Simulation summary

When the point defect Te_As in orthorhombic InB3P2As2 in Amm2 (substitution level 1/18) is calculated with r²SCAN, the lattice parameter a is 3.517 angstrom, the unit-cell parameter b is 7.217 angstrom, the lattice constant c is 10.31 angstrom, the average bond length at the dopant site (3 nearest neighbors) is 2.333 angstrom and the atomic volume change ΔΩ/Ω_0 is 1.011 %.